DFT-r2SCAN gives Ge migration by the interstitial mechanism in NbB2 (P6/mmm) a local magnetic moment on Ge in the transition state of 0 Bohr magnetons, a relaxation volume at the saddle point of 28.3 Å³, a nearest germanium-boron distance at the transition state of 2.14 Å and a nearest germanium-niobium distance at the transition state of 2.55 Å.
DFT-r2SCAN gives Ge migration by the interstitial mechanism in Ta2AlC (P63/mmc) a local magnetic moment on Ge in the transition state of 0 Bohr magnetons, a relaxation volume at the saddle point of 11.9 Å³, a nearest germanium-aluminum distance at the transition state of 2.37 Å and a nearest germanium-tantalum distance at the transition state of 2.58 Å.